Calculated properties

According to PBEsol on r2SCAN+rVV10 geometries, a free-standing (-111) film of 6 cation layers cut from monoclinic (P21/c) ZrO2 (bare, doped with 1 Mg for Zr and 1 O vacancy per 44 Å² cell, dopants in the outermost cation layer) (remark: not checked against measurements) has a ΔE_sol for host + rock-salt MgO → Mg-doped host + monoclinic ZrO₂ of 0.298 eV per Mg and a ΔE_vac(doped) − ΔE_vac(undoped) with ΔE_vac taken as dopant-side face minus far face of -0.24 eV.
At the r2SCAN on r2SCAN+rVV10 geometries level, the 6-cation-layer rutile (P42/mnm) TiO₂(110) slab in vacuum (2×1 surface cell, unpassivated surfaces, 1 Mg_Ti and 1 V_O per 38 Å² supercell, dopants in the central layers of the slab) (remark: not checked against measurements) shows a solution energy (taking up rock-salt MgO and giving off rutile TiO2) of 1.501 eV per Mg and a magnitude of the doping-induced change in the vacuum-level step of 0.35 eV.